Calculated properties

DFT (r2SCAN) run on ScCrC₂ (101̄2) in P6₃/mmc, #194, outermost layer C, subsurface Cr finished: Δz of surface C (positive away from the slab center) = -0.29 angstrom
r²SCAN with HSE06 band edges run on Mg₂TaN₃ in C2/m, #12, Cr_Mg center, 2d position, fractional coordinates 0, 0.5, 0.5, optimal growth conditions for forming this defect (remark: further charges may be stable) finished: ΔHf (EF = E_VBM + Eg/2) = -0.80 eV
r²SCAN+U run on SrNiF6 in R-3m, (11-20) surface, ending in 2 F over SrNiF2, from the bulk band edges finished: CBM depth below vacuum = 7.46 eV
DFT (r2SCAN) run on Zr₅Ga₃ (0001) in P6₃/mcm, #193, outermost layer a half-occupied layer of Zr, subsurface Zr₃Ga₃ finished: vacuum work function = 3.46 eV
r²SCAN+rVV10 run on Ba₇B₄S₁₃ (010) in C2/c, #15, outermost layer S, subsurface 2 S, from the bulk band edges finished: CBM depth below vacuum = 2.30 eV
r²SCAN with HSE06 band edges run on MgPdPt2O6 in Cmmm, N on O's site, site 8p at 0.21 0.37 0 finished: unpaired-electron count n_unp at a net charge of +1 = 0.00, unpaired-electron count n_unp at a net charge of 0 = 1, unpaired-electron count n_unp at a net charge of -1 = 0.00
DD-RSH-CAM run on Ba₂MgC₆O₆N₆ in R3̄, #148, K_Ba center (remark: further charges may be stable) finished: (0/-) CTL above the VBM = 1.36 eV, (0/-) CTL below the CBM = 6.00 eV
DFT (r2SCAN) run on Hg₂CdZnS₄ (110) in I4̄2m, #121, outermost layer CdZnS₂, subsurface S, from the bulk band edges finished: ionization potential = 5.90 eV
DFT (r2SCAN) run on φ-Mn₃Al₁₀ (101̄0), outermost layer 2 Al, subsurface 2 Al and Mn finished: site-projected magnetic moment of the outermost Mn atoms = 3.67 Bohr magnetons
DFT (r2SCAN) run on Lu2CoAl3 in P63/mmc, (10-11) surface, ending in 2 Al over Co and, on the other side, ending in Lu over Lu and Al finished: average surface energy of the two slab faces = 1.69 J/m2, mean tensile surface stress averaged over in-plane directions = 1.5 N/m
hybrid DFT (HSE06) run on HgCd2SeS2 in Cmc21, (100) surface, ending in CdS over CdS, from the bulk band edges finished: CBM depth below vacuum = 5.02 eV
r²SCAN with HSE06 band edges run on BiCdS₂Br in C2/m, #12, v_Bi center finished: ZPL (e⁻ capture at q = -2) = 1.45 eV, structural relaxation energy after a defect of charge -2 captures an electron = 0.91 eV, mean phonon energy ħω for electron capture at q = -2 = 18 meV, lower limit of the Huang-Rhys parameter for electron capture at q = -2 = 50.5, classical barrier for electron capture by multiphonon emission at a center of charge -2 = 0.08 eV, PL peak position for radiative electron capture by the -2 charge state = 0.54 eV
DFT (r2SCAN) run on HfRhGa (112̄0) in P6̄2m, #189, outermost layer 2 Ga, subsurface 3 Rh and, on the other side, outermost layer Ga, subsurface 2 Hf finished: average surface energy of the two slab faces = 2.05 J/m2, mean tensile surface stress averaged over in-plane directions = 1.7 N/m
DFT (r2SCAN) run on YCo₂RhSi₂ (010) in Imma, #74, outermost layer Si, subsurface 2 Co finished: vacuum work function = 4.77 eV
DFT (r2SCAN) run on Cu₂MgSiSe₂S₂ (001) in Fmm2, #42, outermost layer a half-occupied layer of Cu, subsurface 2 S and, on the other side, outermost layer a half-occupied layer of Cu, subsurface 2 Se finished: average surface energy of the two slab faces = 0.39 J/m2, mean tensile surface stress averaged over in-plane directions = -0.1 N/m
hybrid DFT (HSE06) run on rutile (TiO₂), Siᵢ center finished: (4+/3+) CTL above the VBM = 3.34 eV, (4+/3+) CTL below the CBM = 0.06 eV
DFT (r2SCAN) run on Ta₃S₅ (11̄3) in P1, #1, outermost layer 2 S (out of 5 S), subsurface 5 Ta and, on the other side, outermost layer 3 S (out of 5 S), subsurface TaS₅, pattern: 1 of 2 that end so finished: average surface energy of the two slab faces = 1.05 J/m2, mean tensile surface stress averaged over in-plane directions = 1.1 N/m
DFT (r2SCAN) run on ErPdAs in Pnma, #62, Pt at infinite dilution (remark: it replaces Pd; with a chemical potential of -0.36 eV for the replaced atom) finished: heat of solution with respect to the pure elemental solute = -0.32 eV
DFT (r2SCAN) run on Sr₆HfO₈ (210) in Fm3̄m, #225, outermost layer O, subsurface Sr₄O₂, from the bulk band edges finished: CBM depth below vacuum = 0.01 eV
hybrid DFT (HSE06) run on α-Si₃N₄, Rh_Si center, Wyck. 6c, x/a = 0.08, y/b = 0.51, z/c = 0 finished: ZPL (e⁻ capture at q = 0) = 3.52 eV, structural relaxation energy after a defect of charge 0 captures an electron = 0.79 eV, mean phonon energy ħω for electron capture at q = 0 = 103 meV, lower limit of the Huang-Rhys parameter for electron capture at q = 0 = 7.6, classical barrier for electron capture by multiphonon emission at a center of charge 0 = 2.39 eV, PL peak position for radiative electron capture by the 0 charge state = 2.74 eV
r²SCAN+rVV10 run on Bi₃SbS₆ in P2₁/m, #11, v_S⁰ center, Wyckoff position 2e at (0.23, 0.25, 0.26), S-rich limit finished: unrelaxed E_form = 1.92 eV, change in total magnetization = 0.0 Bohr magnetons
DFT (r2SCAN) run on Ti2Ni9Rh in P4/mmm, neutral Ti vacancy, Ti-rich finished: energy of formation = 3.19 eV
DFT (r2SCAN) run on CuPO₃F (010) in P1̄, #2, outermost layer a half-occupied layer of O, subsurface CuO, F, P, O, a half-occupied layer of O and F finished: Δz of surface O (positive away from the slab center) = -0.08 angstrom
DFT (r2SCAN) run on Rb₂HgO₂ (110) in I4/mmm, #139, outermost layer Rb₂HgO₂, subsurface Rb₂HgO₂ finished: surface energy = 0.19 J/m2